{"compound": "TaNbP2", "space_group": "Cm", "system": "neutral Ta-site vacancy (site 3 of 3), 36-atom supercell", "method": "r2SCAN", "theoretical E_LUMO − E_HOMO [eV]": 0.000}
{"compound": "RuSi", "space_group": "P212121", "system": "Al on the Si site, 1-in-16 doping, with +1.5% equibiaxial strain parallel to (001)", "method": "r²SCAN+D3(BJ)-ATM", "theoretical E_LUMO − E_HOMO [eV]": 0.000}
{"compound": "GeSi5", "space_group": "P-3m1", "system": "neutral Cu interstitial, 48-atom cell", "method": "B3LYP", "theoretical E_LUMO − E_HOMO [eV]": 0.000}
{"compound": "C", "system": "N substituting for C in a sheet, 1 in 32", "method": "r²SCAN+rVV10", "remark": "doubtful: the moment doesn't fit the electron count, so bands are partly filled on this k-mesh", "theoretical E_LUMO − E_HOMO [eV]": 0.000}
{"compound": "In3GaSbAs3", "space_group": "Pmm2", "system": "Te on the As site (site 2 of 3), biaxial ε_∥ = +1% on (001) ≡ {001}_tet, 16.7% Te", "method": "LAK", "theoretical E_LUMO − E_HOMO [eV]": 0.000}
{"compound": "CdHgSe2", "space_group": "P3m1", "system": "Ga on the Cd site, site fraction 1/9", "method": "PBEsol", "theoretical E_LUMO − E_HOMO [eV]": 0.000}
{"compound": "PtPdRu2Si4", "space_group": "Pm", "system": "Zn substituting for Ru (site 2 of 2), 12.5% Zn", "method": "AM05", "theoretical E_LUMO − E_HOMO [eV]": 0.000}
{"compound": "2H-MoS2", "space_group": "P63/mmc", "system": "neutral Mo interstitial, 24-atom supercell", "method": "HSE06", "theoretical E_LUMO − E_HOMO [eV]": 0.000}
{"compound": "InGa3Te2Se2", "space_group": "P3m1", "system": "Sb on the Te site (next to 3 Ga), site fraction 1/8", "method": "PBEsol+D3(BJ)", "theoretical E_LUMO − E_HOMO [eV]": 0.000}
{"compound": "HfVO4", "space_group": "Pmn21", "system": "Sb on the vanadium site, site fraction 1/4", "method": "PBE+U", "theoretical E_LUMO − E_HOMO [eV]": 0.188}
{"compound": "Ge5Si3", "space_group": "P3m1", "system": "Sb on the Ge site (site 5 of 5), site fraction 1/20", "method": "GFN1-xTB (tight binding)", "theoretical E_LUMO − E_HOMO [eV]": 0.000}
{"compound": "HgP4", "space_group": "P21/c", "system": "neutral P on the Hg site, 40-atom supercell", "method": "HSEsol", "theoretical E_LUMO − E_HOMO [eV]": 0.643, "net μ_spin per cell [μB]": 1, "highest spin moment of any atom [μB]": 0.229}
{"compound": "In5AlAs6", "space_group": "Cm", "system": "Se on the As site (site 5 of 6), site fraction 1/18", "method": "revPBE+D3", "theoretical E_LUMO − E_HOMO [eV]": 0.000}
{"compound": "Mo4S5Te3", "space_group": "P3m1", "system": "Ta on the Mo site (site 4 of 4), site fraction 1/16", "method": "PBE+D3(BJ)", "theoretical E_LUMO − E_HOMO [eV]": 0.000}
{"compound": "Ga5AlN4P2", "space_group": "Cm", "system": "C on the N site (site 1 of 4), 12.5% C doping", "method": "PBE", "theoretical E_LUMO − E_HOMO [eV]": 0.000}
{"compound": "NaCdSb", "space_group": "Pnma", "system": "Cu substituting for Cd, 1 in 8", "method": "LDA", "theoretical E_LUMO − E_HOMO [eV]": 0.000}
{"compound": "Ga2NAs", "space_group": "P3m1", "system": "O substituting for As (site 1 of 2), 1 in 8", "method": "PBE", "theoretical E_LUMO − E_HOMO [eV]": 0.000}
{"compound": "K2PdCl4", "space_group": "P4/mmm", "system": "neutral K-site vacancy, +0.75% biaxial strain in the (001) plane, 28-atom supercell", "method": "PBEsol", "theoretical E_LUMO − E_HOMO [eV]": 0.000}
{"compound": "SnSiC2", "space_group": "P3m1", "system": "neutral Sn-site vacancy (site 3 of 3), 36-atom supercell", "method": "PBEsol+D3(BJ)", "remark": "doubtful: the moment doesn't fit the electron count, so bands are partly filled on this k-mesh", "theoretical E_LUMO − E_HOMO [eV]": 0.000}
{"compound": "WMoS2Te2", "space_group": "Cm", "system": "Sb on the Mo site, site fraction 1/6", "method": "LDA", "theoretical E_LUMO − E_HOMO [eV]": 0.000}
{"compound": "Ge3Si", "space_group": "P3m1", "method": "PBEsol", "theoretical E_LUMO − E_HOMO [eV]": 0.028}
{"compound": "SnSi3O8", "space_group": "C2/m", "system": "N on the O site (next to 3 Si), 12.5% N doping", "method": "HSE06@PBE", "theoretical E_LUMO − E_HOMO [eV]": 2.964, "net μ_spin per cell [μB]": 1, "highest spin moment of any atom [μB]": 0.310}
{"compound": "InGaAsSb", "space_group": "Pmm2", "system": "Sn on the Ga site, site fraction 1/8", "method": "PBEsol", "theoretical E_LUMO − E_HOMO [eV]": 0.000}
{"compound": "Cd5SSe2Te2", "space_group": "R3m", "system": "In substituting for Cd (next to 1 Se and 3 Te), 6.67% In", "method": "WC", "theoretical E_LUMO − E_HOMO [eV]": 0.000}
{"compound": "spinel Sn3N4", "space_group": "Fd-3m", "system": "neutral Sn vacancy (6-fold site), 28-atom cell", "method": "PBE", "theoretical E_LUMO − E_HOMO [eV]": 0.000}
{"compound": "Ca4In4SbAs3", "space_group": "R3m", "system": "Si on the Sb site, site fraction 1/4", "method": "PBE+D3(BJ)", "theoretical E_LUMO − E_HOMO [eV]": 0.000}
{"compound": "SiGe", "space_group": "R-3m", "system": "As on the Ge site, in-plane biaxial strain of -1%, (0001) orientation (pseudocubic {111}), 1-in-14 substitution", "method": "PBEsol", "theoretical E_LUMO − E_HOMO [eV]": 0.000}
{"compound": "NiAlF5", "space_group": "C2/m", "system": "Ge on the Al site, site fraction 1/4", "method": "LDA+U", "theoretical E_LUMO − E_HOMO [eV]": 0.000}
{"compound": "Li4PbSe2I2", "space_group": "P4/mmm", "system": "neutral Pb on the I site (4-fold site), 36-atom supercell", "method": "LDA", "theoretical E_LUMO − E_HOMO [eV]": 0.000}
{"compound": "ZnHgSTe", "space_group": "P3m1", "method": "r²SCAN+D3(BJ)", "theoretical E_LUMO − E_HOMO [eV]": 0.072}
{"compound": "Al4In4Sb5As3", "space_group": "P3m1", "method": "PBEsol", "theoretical E_LUMO − E_HOMO [eV]": 0.059}
{"compound": "TiGe3O8", "space_group": "C2/m", "system": "N substituting for O (site 2 of 3), 12.5% N", "method": "HSE06", "theoretical E_LUMO − E_HOMO [eV]": 2.893, "net μ_spin per cell [μB]": 1, "highest spin moment of any atom [μB]": 0.636}